Within PBE0-D3(BJ), the gas-phase reaction B(SMe)3 → B(SMe)2 + SMe (remark: not checked against measurements) is found to have a ΔH_diss(298 K) of the bond of 401.6 kJ/mol and a reaction entropy at 298 K and 1 bar of 196 J/(mol K). Within ωB97M(2)//PBE0-D3(BJ), the gas-phase reaction Ti(OMe)3(OiPr) → Ti(OMe)3 + OiPr (remark: not checked against measurements) is found to have a ΔH_diss(298 K) of the bond of 402.3 kJ/mol. the gas-phase reaction MoF5(NMe2) → MoF5 + NMe2 was studied in ωB97M-V//PBE0-D3(BJ) (remark: not checked against measurements; unsure, as CCSD(T) disagrees), where its ΔH_diss(298 K) of the bond equals 179.8 kJ/mol, its free energy change ΔG for the reaction at 298 K, 1 bar equals 122 kJ/mol, its free energy change ΔG for the reaction at 500 K, 1 bar equals 81 kJ/mol and its free energy change ΔG for the reaction at 700 K, 1 bar equals 42 kJ/mol. Within PBE0-D3(BJ), the gas-phase reaction GaMe2Br → GaMeBr + Me (remark: not checked against measurements) is found to have a ΔH_diss(298 K) of the bond of 301.0 kJ/mol and a reaction entropy at 298 K and 1 bar of 157 J/(mol K). Within ωB97M(2)//PBE0-D3(BJ), the gas-phase reaction SCl → S + Cl (remark: not checked against measurements) is found to have a ΔH_diss(298 K) of the bond of 277.5 kJ/mol. the gas-phase reaction SiCl2(OH)2 → SiCl(OH)2 + Cl was studied in ωB97M-V//PBE0-D3(BJ), where its ΔH_diss(298 K) of the bond equals 487.4 kJ/mol, its free energy change ΔG for the reaction at 298 K, 1 bar equals 444 kJ/mol, its free energy change ΔG for the reaction at 500 K, 1 bar equals 414 kJ/mol and its free energy change ΔG for the reaction at 700 K, 1 bar equals 385 kJ/mol. Within PBE0-D3(BJ), the gas-phase reaction SiH3(OEt) → SiH2(OEt) + H is found to have a ΔH_diss(298 K) of the bond of 365.9 kJ/mol and a reaction entropy at 298 K and 1 bar of 123 J/(mol K). the gas-phase reaction Cu(acac) → Cu + acac (acac: acetylacetonato) was studied in PBE0-D3(BJ) (remark: not checked against measurements), where its ΔH_diss(298 K) of the bond equals 316.8 kJ/mol and its reaction entropy at 298 K and 1 bar equals 150 J/(mol K). Within CCSD(T)//PBE0-D3(BJ), the gas-phase reaction SnEt4 → SnEt3 + Et is found to have a ΔH_diss(298 K) of the bond of 274.8 kJ/mol. the gas-phase reaction Mo(CO)5(PH3) → Mo(CO)5 + PH3 was studied in r²SCAN-D4//PBE0-D3(BJ) (remark: this method missed its lab check), where its ΔH_diss(298 K) of the bond equals 135.6 kJ/mol. the gas-phase reaction Nb(iBu)F4 → NbF4 + iBu was studied in CCSD(T)//PBE0-D3(BJ) (remark: not checked against measurements), where its ΔH_diss(298 K) of the bond equals 229.8 kJ/mol. Within CCSD(T)//PBE0-D3(BJ), the gas-phase reaction InMe2(NH2) → InMe2 + NH2 (remark: not checked against measurements) is found to have a ΔH_diss(298 K) of the bond of 322.1 kJ/mol. Within ωB97M(2)//PBE0-D3(BJ), the gas-phase reaction Ag(tfac) → Ag + tfac (tfac: trifluoroacetylacetonato) (remark: not checked against measurements) is found to have a ΔH_diss(298 K) of the bond of 259.8 kJ/mol. Within ωB97M(2)//PBE0-D3(BJ), the gas-phase reaction MoI → Mo + I is found to have a ΔH_diss(298 K) of the bond of 257.8 kJ/mol. the gas-phase reaction Ga(NHtBu)3 → Ga(NHtBu)2 + NHtBu was studied in r²SCAN-D4//PBE0-D3(BJ) (remark: not checked against measurements), where its ΔH_diss(298 K) of the bond equals 311.3 kJ/mol. the gas-phase reaction B(CF3)Cl2 → BCl2 + CF3 was studied in ωB97M(2)//PBE0-D3(BJ) (remark: not checked against measurements), where its ΔH_diss(298 K) of the bond equals 423.4 kJ/mol.